crystal  space group  system  functional  result
alpha-aluminum oxide  R3̄c  C_{O}–V_{O} pair, charge -1, spin 1/2, about C1 symmetry, nucleus: Al with 4 O at 1.82 to 2.04 Å and 1 C at 1.88 Å, 3.63 Å from the atom with the most spin  HSE06 hybrid DFT  ²⁷Al nuclear quadrupole coupling constant (NQCC) -17.8 MHz; EFG asymmetry (V_xx − V_yy)/V_zz 0.29; ∫(ρ↑ − ρ↓) dV over the atom's Voronoi cell 0.029 electrons; PAW-sphere s spin population of the atom -0.002 electrons; p contribution to the site's PAW-sphere spin magnetisation 0.004 electrons; d-orbital spin population in the atom's PAW sphere 0.006 electrons
wurtzite AlN  P63mc  Si on N's site, charge +2, spin 3/2, about C3v symmetry, nucleus: Al with 4 N at 1.86 to 1.90 Å, 4.9 Å from the atom with the most spin, mean of 6 alike  r2SCAN on HSE06 geometries  ²⁷Al nuclear quadrupole coupling constant (NQCC) -3.54 MHz; ∫(ρ↑ − ρ↓) dV over the atom's Voronoi cell 0.007 electrons